Task: estimate the HSE06 result for an As-on-N substitution in GaN (charge +1, spin 1/2, about C1 symmetry, nucleus: Ga with 3 N at 1.92 to 1.93 Å and 1 As at 2.29 Å, 2.29 Å from the atom with the most spin) (remark: the isotropic part lacks core polarization).
Answer: principal ⁶⁹Ga hyperfine value (smallest in size) -45.8 MHz, principal ⁶⁹Ga hyperfine value (middle in size) -47.2 MHz and principal ⁶⁹Ga hyperfine value (largest in size) -51.7 MHz